Calculated properties

Task: estimate the r2SCAN result for MgS2Se2Sr3 [P4mm] (m/n superlattice, m = 4, n = 4).
Answer: mean atomic volume 27.1 Å³ per atom

Q: What does PBEsol give for Ca2Pb4Te3Se3 [Pmmm] (1 + 1 superlattice)?
A: The mean atomic volume is 30.4 Å³ per atom.